DFT results

Calculations on Au3 Bi1 O6 (C2/m, monoclinic) with r²SCAN yield an O 2p PDOS per atom integrated over occupied states of 4.9 and a mean energy of the filled oxygen 2p states measured from the valence band edge of -4.07 eV.
With r²SCAN, we obtain for Ca4 Ga1 In2 (R-3m, rhombohedral) an unscreened Drude plasma frequency ħω_p of 2.65 eV, a lowest bare plasma energy over all polarisations of 2.32 eV, a lowest-energy plasmon of 10.27 eV, a −ε1/ε2 at 633 nm of 0.65, a total solar absorptance of an opaque surface of 38 % and a light transmittance τv of a 10 nm layer of 35 %.
Calculations on As4Se2S3 (C2/c) with r2SCAN+rVV10 (remark: elastically unstable) yield a C44 of 4.4 GPa, a C55 of 15.9 GPa, a C66 of -2.7 GPa, a C15 of -7.3 GPa, a C25 of 3.6 GPa and a C35 of -5.5 GPa.
Calculations on As1 Br1 Hg3 S4 (P63mc, hexagonal) with r²SCAN yield a calculated minimum direct band gap with spin-orbit coupling of 1.98 eV.